{"compound": "amorphous InGaZnO4 with a low mass density of 5.53 g cm⁻³", "system": "Ga atom (neighbours O at 1.84, 1.86 and 1.89 Å; H at 1.65 Å; nearest metal Zn at 2.86 Å; 1.65 Å from the defect) at an O vacancy holding two H (charge 0; as two H on metals; the missing O was bonded to 1 In and 2 Ga; nearest metals Ga at 1.6 Å, In at 2.2 Å, Ga at 2.5 Å, Zn at 2.9 Å and Ga at 3.6 Å)", "method": "LAK ΔSCF on r2SCAN geometries", "remark": "not checked against measurements; a learned potential made the glass", "core-level Ga 2p binding-energy shift (relative to its element's mean in the defect-free film) [eV]": -0.02}
{"compound": "wurtzite GaN", "space_group": "P63mc", "system": "As on N's site next to B on Ga's site, charge 0, atom: Ga with 3 N at 1.93 to 1.94 Å and 1 As at 2.28 Å, 2.3 Å from the defect", "method": "r2SCAN ΔSCF", "remark": "such values missed their lab check, which had only other elements", "core-level Ga 2p binding-energy shift (relative to the perfect crystal) [eV]": -0.20, "initial-state part of the Ga 2p shift (relative to the perfect crystal) [eV]": 0.04, "final-state (screening) part of the Ga 2p shift (relative to the perfect crystal) [eV]": -0.24}
{"compound": "GaAs", "system": "boron substitutional on gallium neighboring a vacancy on the gallium sublattice, charge -3, atom: Ga with 4 As at 2.42 to 2.49 Å, 3.9 Å from the defect", "method": "HSE06 ΔSCF on r2SCAN geometries", "remark": "such values missed their lab check, which had only other elements; one k-point can split like atoms by about 0.3 eV", "core-level Ga 2p binding-energy shift (relative to the perfect crystal) [eV]": -0.84}
{"compound": "In-Ga-Zn oxide (amorphous, 2:1:1 metal atomic ratio)", "system": "Ga atom (neighbours O at 1.83, 1.87 and 1.89 Å; H at 1.60 Å; nearest metal Ga at 3.14 Å; 1.6 Å from the defect) at interstitial H (charge -1; as H on metal; nearest metals Ga at 1.6 Å, In at 2.1 Å, Ga at 2.9 Å, Ga at 3.3 Å and Ga at 3.7 Å)", "method": "r2SCAN ΔSCF", "remark": "not checked against measurements; a learned potential made the glass; usually not the lowest form at this charge; includes a lasting rearrangement of the glass; without the cell's charged background, about 0.2 eV higher per unit of positive charge", "core-level Ga 2p binding-energy shift (relative to its element's mean in the defect-free film) [eV]": -0.32}
{"compound": "amorphous In-Ga mixed oxide with a molar In-to-Ga ratio of 3:1", "system": "Ga atom (neighbours O at 1.87, 1.91, 1.98, 1.99 and 2.02 Å; nearest metal Ga at 3.03 Å), melt-quench model no. 1, without defects", "method": "HSE06 ΔSCF on r2SCAN geometries", "remark": "not checked against measurements; a learned potential made the glass", "core-level Ga 2p binding-energy shift (relative to its element's mean in the defect-free film) [eV]": -0.19}
{"compound": "In-Ga-Zn oxide (amorphous, 1:1:2 metal atomic ratio)", "system": "Ga atom (neighbours O at 1.85, 1.86, 1.87 and 1.90 Å; nearest metal Zn at 2.85 Å; 2.44 Å from the defect) at interstitial H (charge +1; as a hydroxyl; nearest metals Ga at 2.4 Å, Zn at 2.6 Å, Zn at 2.8 Å, Ga at 2.8 Å and In at 3.0 Å)", "method": "HSE06 ΔSCF on r2SCAN geometries", "remark": "not checked against measurements; a learned potential made the glass; without the cell's charged background, about 0.2 eV higher per unit of positive charge", "core-level Ga 2p binding-energy shift (relative to its element's mean in the defect-free film) [eV]": 0.26}
{"compound": "β-Ga2O3", "system": "selenium substitutional on oxygen, charge 0, on the O site with 3 Ga at 1.84 to 1.94 Å, atom: Ga with 3 O at 1.82 to 1.85 Å and 1 Se at 2.27 Å, 2.3 Å from the defect", "method": "r2SCAN ΔSCF", "remark": "such values missed their lab check, which had only other elements", "core-level Ga 2p binding-energy shift (relative to the same site in the perfect crystal) [eV]": 0.08, "core-level Ga 2p binding-energy shift (relative to the mean over Ga's sites in the perfect crystal) [eV]": 0.12, "initial-state part of the Ga 2p shift (relative to the same site in the perfect crystal) [eV]": 0.41, "final-state (screening) part of the Ga 2p shift (relative to the same site in the perfect crystal) [eV]": -0.33}
{"compound": "In-Ga-Zn oxide (amorphous, 2:1:3 metal atomic ratio)", "system": "Ga atom (with a share of the trapped electrons; neighbours O at 1.83, 1.89 and 1.95 Å; nearest metal In at 2.63 Å; 2.14 Å from the defect) at an O vacancy holding one H (charge -1; as H on metal; the missing O was bonded to 2 In, 1 Ga and 1 Zn; nearest metals In at 2.1 Å, Zn at 2.1 Å, Ga at 2.1 Å, In at 2.2 Å and Zn at 3.3 Å)", "method": "HSE06 ΔSCF on r2SCAN geometries", "remark": "not checked against measurements; a learned potential made the glass; metals trap two of the electrons, and in HSE06 such forms are almost never as stable as charge +1; includes a lasting rearrangement of the glass; without the cell's charged background, about 0.2 eV higher per unit of positive charge", "core-level Ga 2p binding-energy shift (relative to its element's mean in the defect-free film) [eV]": -0.24}